First-principles data

Crystal & Space group & System & Theory & Remark & Result \\
\hline
Mg(NO₃)₂·2H₂O & P2₁/c, no. 14 & conduction electrons & HSE06 with spin–orbit coupling & - & Seebeck coefficient (1e+18 cm⁻³ doping, 600 K) -762 μV/K; Seebeck coefficient (1e+19 cm⁻³ doping, 600 K) -563 μV/K; Seebeck coefficient (1e+20 cm⁻³ doping, 600 K) -366 μV/K; Seebeck coefficient (1e+21 cm⁻³ doping, 600 K) -173 μV/K \\
BBaF₆In & P1, no. 1 & hole carriers & HSE06 with spin–orbit coupling & - & Seebeck coefficient (1e+18 cm⁻³ doping, 600 K) 771 μV/K; Seebeck coefficient (1e+19 cm⁻³ doping, 600 K) 573 μV/K; Seebeck coefficient (1e+20 cm⁻³ doping, 600 K) 375 μV/K; Seebeck coefficient (1e+21 cm⁻³ doping, 600 K) 179 μV/K \\
CaIn2S4 & Cccm & electrons & r2SCAN with spin–orbit coupling & - & Seebeck coefficient (1e+18 cm⁻³ doping, 600 K) -647 μV/K; Seebeck coefficient (1e+19 cm⁻³ doping, 600 K) -450 μV/K; Seebeck coefficient (1e+20 cm⁻³ doping, 600 K) -258 μV/K; Seebeck coefficient (1e+21 cm⁻³ doping, 600 K) -84 μV/K \\
Ba₂Br₂O & Ibam, no. 72 & conduction electrons & HSE06 with spin–orbit coupling & - & Seebeck coefficient (1e+18 cm⁻³ doping, 600 K) -519 μV/K; Seebeck coefficient (1e+19 cm⁻³ doping, 600 K) -324 μV/K; Seebeck coefficient (1e+20 cm⁻³ doping, 600 K) -149 μV/K; Seebeck coefficient (1e+21 cm⁻³ doping, 600 K) -43 μV/K \\
TlSe-type In₀.₅Ga₀.₅Te & - & hole carriers & r2SCAN with spin–orbit coupling & The undoped crystal's own electrons and holes change the coefficient by 10 μV/K or more up to 10²⁰ per cm³ at 300 K, up to 10²⁰ at 600 K and up to 10²⁰ at 900 K, and the second set's often at heavier doping and lower temperature too. Those values, of which some even have their sign reversed, hang on the overlap, and on giving electrons and holes the same relaxation time. r2SCAN can close a real gap. HSE06 gives these bands a gap of 0.05 eV & Seebeck coefficient (1e+18 cm⁻³ doping, 600 K) -24 μV/K; Seebeck coefficient (1e+19 cm⁻³ doping, 600 K) -14 μV/K; Seebeck coefficient (1e+20 cm⁻³ doping, 600 K) 58 μV/K; Seebeck coefficient (1e+21 cm⁻³ doping, 600 K) 29 μV/K \\
O₆SnTa₂ & C2/m, no. 12 & hole carriers & HSE06 with spin–orbit coupling & - & Seebeck coefficient (1e+18 cm⁻³ doping, 600 K) 731 μV/K; Seebeck coefficient (1e+19 cm⁻³ doping, 600 K) 532 μV/K; Seebeck coefficient (1e+20 cm⁻³ doping, 600 K) 335 μV/K; Seebeck coefficient (1e+21 cm⁻³ doping, 600 K) 147 μV/K \\
Bi10O12(SeO4)3 & C2 & holes & r2SCAN with spin–orbit coupling & The holes are so heavy that they may hop rather than move in bands, which the calculation assumes & Seebeck coefficient (1e+18 cm⁻³ doping, 600 K) 767 μV/K; Seebeck coefficient (1e+19 cm⁻³ doping, 600 K) 569 μV/K; Seebeck coefficient (1e+20 cm⁻³ doping, 600 K) 370 μV/K; Seebeck coefficient (1e+21 cm⁻³ doping, 600 K) 173 μV/K \\
Y3InO6 & Cmc21 & electrons & HSE06 with spin–orbit coupling & - & Seebeck coefficient (1e+18 cm⁻³ doping, 600 K) -491 μV/K; Seebeck coefficient (1e+19 cm⁻³ doping, 600 K) -296 μV/K; Seebeck coefficient (1e+20 cm⁻³ doping, 600 K) -123 μV/K \\
MoO3 & Cmcm & holes & r2SCAN with spin–orbit coupling & - & Seebeck coefficient (1e+18 cm⁻³ doping, 600 K) 788 μV/K; Seebeck coefficient (1e+19 cm⁻³ doping, 600 K) 590 μV/K; Seebeck coefficient (1e+20 cm⁻³ doping, 600 K) 391 μV/K; Seebeck coefficient (1e+21 cm⁻³ doping, 600 K) 194 μV/K \\
MoS2 & P63/mmc & holes & r2SCAN with spin–orbit coupling & - & Seebeck coefficient (1e+18 cm⁻³ doping, 600 K) 574 μV/K; Seebeck coefficient (1e+19 cm⁻³ doping, 600 K) 377 μV/K; Seebeck coefficient (1e+20 cm⁻³ doping, 600 K) 186 μV/K; Seebeck coefficient (1e+21 cm⁻³ doping, 600 K) 80 μV/K \\
silicon ditelluride & P2₁/c, no. 14 & conduction electrons & r2SCAN with spin–orbit coupling & The undoped crystal's own electrons and holes change the coefficient by 10 μV/K or more up to 10¹⁸ per cm³ at 900 K, and the second set's often at heavier doping and lower temperature too. Those values hang on the gap, and on giving electrons and holes the same relaxation time. r2SCAN usually makes a gap too narrow. HSE06 gives these bands a gap of 1.17 eV & Seebeck coefficient (1e+18 cm⁻³ doping, 600 K) -552 μV/K; Seebeck coefficient (1e+19 cm⁻³ doping, 600 K) -355 μV/K; Seebeck coefficient (1e+20 cm⁻³ doping, 600 K) -172 μV/K; Seebeck coefficient (1e+21 cm⁻³ doping, 600 K) -57 μV/K \\
titanite-type AlCaFO₄Si & - & hole carriers & r2SCAN with spin–orbit coupling & - & Seebeck coefficient (1e+18 cm⁻³ doping, 600 K) 783 μV/K; Seebeck coefficient (1e+19 cm⁻³ doping, 600 K) 585 μV/K; Seebeck coefficient (1e+20 cm⁻³ doping, 600 K) 388 μV/K; Seebeck coefficient (1e+21 cm⁻³ doping, 600 K) 204 μV/K \\
AgHgSbSe₂ & P2₁/m, no. 11 & conduction electrons & HSE06 with spin–orbit coupling & - & Seebeck coefficient (1e+18 cm⁻³ doping, 600 K) -193 μV/K; Seebeck coefficient (1e+19 cm⁻³ doping, 600 K) -447 μV/K; Seebeck coefficient (1e+20 cm⁻³ doping, 600 K) -290 μV/K; Seebeck coefficient (1e+21 cm⁻³ doping, 600 K) -92 μV/K \\
NaCl-type erbium monoantimonide & - & conduction electrons & HSE06 & - & Seebeck coefficient (1e+18 cm⁻³ doping, 600 K) -9 μV/K; Seebeck coefficient (1e+19 cm⁻³ doping, 600 K) -9 μV/K; Seebeck coefficient (1e+20 cm⁻³ doping, 600 K) -10 μV/K; Seebeck coefficient (1e+21 cm⁻³ doping, 600 K) -16 μV/K \\
tetragonal PdO & P42/mmc & electrons & r2SCAN with spin–orbit coupling & The undoped crystal's own electrons and holes change the coefficient by 10 μV/K or more up to 10²¹ per cm³ at 300 K, up to 10²¹ at 600 K and up to 10²¹ at 900 K, and the second set's often at heavier doping and lower temperature too. Those values, of which some even have their sign reversed, hang on the overlap, and on giving electrons and holes the same relaxation time. r2SCAN can close a real gap & Seebeck coefficient (1e+18 cm⁻³ doping, 600 K) 24 μV/K; Seebeck coefficient (1e+19 cm⁻³ doping, 600 K) 23 μV/K; Seebeck coefficient (1e+20 cm⁻³ doping, 600 K) 19 μV/K; Seebeck coefficient (1e+21 cm⁻³ doping, 600 K) -22 μV/K \\
Ag3Sc(AsO4)2 & C2/m & holes & r2SCAN with spin–orbit coupling & The undoped crystal's own electrons and holes change the coefficient by 10 μV/K or more up to 10¹⁸ per cm³ at 900 K, and the second set's often at heavier doping and lower temperature too. Those values hang on the gap, and on giving electrons and holes the same relaxation time. r2SCAN usually makes a gap too narrow. HSE06 gives these bands a gap of 2.61 eV; The holes are so heavy that they may hop rather than move in bands, which the calculation assumes & Seebeck coefficient (1e+18 cm⁻³ doping, 600 K) 794 μV/K; Seebeck coefficient (1e+19 cm⁻³ doping, 600 K) 596 μV/K; Seebeck coefficient (1e+20 cm⁻³ doping, 600 K) 397 μV/K; Seebeck coefficient (1e+21 cm⁻³ doping, 600 K) 194 μV/K \\
Ba₂ClN & R3̄m, no. 166 & hole carriers & r2SCAN with spin–orbit coupling & The undoped crystal's own electrons and holes change the coefficient by 10 μV/K or more up to 10¹⁸ per cm³ at 900 K, and the second set's often at heavier doping and lower temperature too. Those values hang on the gap, and on giving electrons and holes the same relaxation time. r2SCAN usually makes a gap too narrow. HSE06 gives these bands a gap of 1.88 eV & Seebeck coefficient (1e+18 cm⁻³ doping, 600 K) 780 μV/K; Seebeck coefficient (1e+19 cm⁻³ doping, 600 K) 582 μV/K; Seebeck coefficient (1e+20 cm⁻³ doping, 600 K) 384 μV/K; Seebeck coefficient (1e+21 cm⁻³ doping, 600 K) 191 μV/K \\
SrYAgTe2Se & Cmcm & electrons & r2SCAN with spin–orbit coupling & The undoped crystal's own electrons and holes change the coefficient by 10 μV/K or more up to 10¹⁸ per cm³ at 900 K, and the second set's often at heavier doping and lower temperature too. Those values hang on the gap, and on giving electrons and holes the same relaxation time. r2SCAN usually makes a gap too narrow. HSE06 gives these bands a gap of 1.37 eV & Seebeck coefficient (1e+18 cm⁻³ doping, 600 K) -532 μV/K; Seebeck coefficient (1e+19 cm⁻³ doping, 600 K) -336 μV/K; Seebeck coefficient (1e+20 cm⁻³ doping, 600 K) -159 μV/K; Seebeck coefficient (1e+21 cm⁻³ doping, 600 K) -54 μV/K \\
As₄Ga₄HgS & R3m, no. 160 & conduction electrons & HSE06 with spin–orbit coupling & - & Seebeck coefficient (1e+18 cm⁻³ doping, 600 K) -250 μV/K; Seebeck coefficient (1e+19 cm⁻³ doping, 600 K) -97 μV/K \\
Bi₂BrHoO₄ & P4/mmm, no. 123 & conduction electrons & r2SCAN with spin–orbit coupling & - & Seebeck coefficient (1e+18 cm⁻³ doping, 600 K) -432 μV/K; Seebeck coefficient (1e+19 cm⁻³ doping, 600 K) -240 μV/K; Seebeck coefficient (1e+20 cm⁻³ doping, 600 K) -86 μV/K \\
Mg4Se3S & Pm-3m & holes & HSE06 with spin–orbit coupling & - & Seebeck coefficient (1e+18 cm⁻³ doping, 600 K) 672 μV/K; Seebeck coefficient (1e+19 cm⁻³ doping, 600 K) 474 μV/K; Seebeck coefficient (1e+20 cm⁻³ doping, 600 K) 282 μV/K; Seebeck coefficient (1e+21 cm⁻³ doping, 600 K) 126 μV/K \\
bowieite (rhodium sesquisulfide) & - & conduction electrons & r2SCAN with spin–orbit coupling & The undoped crystal's own electrons and holes change the coefficient by 10 μV/K or more up to 10¹⁹ per cm³ at 600 K and up to 10²⁰ at 900 K, and the second set's often at heavier doping and lower temperature too. Those values, of which some even have their sign reversed, hang on the gap, and on giving electrons and holes the same relaxation time. r2SCAN usually makes a gap too narrow. HSE06 gives these bands a gap of 1.15 eV & Seebeck coefficient (1e+18 cm⁻³ doping, 600 K) -77 μV/K; Seebeck coefficient (1e+19 cm⁻³ doping, 600 K) -469 μV/K; Seebeck coefficient (1e+20 cm⁻³ doping, 600 K) -333 μV/K; Seebeck coefficient (1e+21 cm⁻³ doping, 600 K) -175 μV/K \\
BeF₄H₄LiN & Pna2₁, no. 33 & hole carriers & HSE06 with spin–orbit coupling & The holes are so heavy that they may hop rather than move in bands, which the calculation assumes & Seebeck coefficient (1e+18 cm⁻³ doping, 600 K) 844 μV/K; Seebeck coefficient (1e+19 cm⁻³ doping, 600 K) 646 μV/K; Seebeck coefficient (1e+20 cm⁻³ doping, 600 K) 447 μV/K; Seebeck coefficient (1e+21 cm⁻³ doping, 600 K) 248 μV/K \\
PtSe₇Ta₂ & C2/m, no. 12 & hole carriers & HSE06 with spin–orbit coupling & - & Seebeck coefficient (1e+18 cm⁻³ doping, 600 K) -13 μV/K; Seebeck coefficient (1e+19 cm⁻³ doping, 600 K) -13 μV/K; Seebeck coefficient (1e+20 cm⁻³ doping, 600 K) -10 μV/K; Seebeck coefficient (1e+21 cm⁻³ doping, 600 K) 39 μV/K \\